Calculated properties

At the HSE06 level, Be on Si's site next to interstitial H in 4H-SiC [P63mc] (in its lowest form at each charge) (remark: not checked against measurements) shows a change in formation energy at a hydrostatic volume change of -1.5% (charge -1, Fermi level at the valence band top) of 59 meV, a change in formation energy at a hydrostatic volume change of +1.5% (charge -1, Fermi level at the valence band top) of -63 meV, a change in formation energy at -2% biaxial strain in the (001) plane (charge -1, Fermi level at the valence band top) of -106 meV, a change in formation energy at +2% biaxial strain in the (001) plane (charge -1, Fermi level at the valence band top) of -96 meV, a change in formation energy at -1% strain under uniaxial stress along [100] in the most favourable orientation (charge -1, Fermi level at the valence band top) of -72 meV and a change in formation energy at +1% strain under uniaxial stress along [100] in the most favourable orientation (charge -1, Fermi level at the valence band top) of -37 meV.

At the HSE06 level, a Cu interstitial defect next to a substitutional La impurity at the Hf site in m-hafnium dioxide (in its lowest form at each charge) (remark: the supercell may bias an open shell's anisotropy; not checked against measurements) shows a change in formation energy at a hydrostatic volume change of -1.5% (charge +1, Fermi level at the valence band top) of 386 meV, a change in formation energy at a hydrostatic volume change of +1.5% (charge +1, Fermi level at the valence band top) of -405 meV, a change in formation energy at -2% biaxial strain in the (001) plane (charge +1, Fermi level at the valence band top) of 730 meV, a change in formation energy at +2% biaxial strain in the (001) plane (charge +1, Fermi level at the valence band top) of -744 meV, a change in formation energy at -1% strain under uniaxial stress along [100] (charge +1, Fermi level at the valence band top) of 150 meV and a change in formation energy at +1% strain under uniaxial stress along [100] (charge +1, Fermi level at the valence band top) of -158 meV.